Task: estimate the r²SCAN+U result for Ca<sub>2</sub>MnO<sub>4</sub> in Pbam, #55.
Answer: energy above the convex hull 46 meV atom⁻¹ and ρ 4.02 g cm⁻³
Experimentally, Ca2MnO4 (K2NiF4 type, I4/mmm) has a density of 4.067 g/cm³ (powder, 298 K, from measured lattice constants, X-ray density).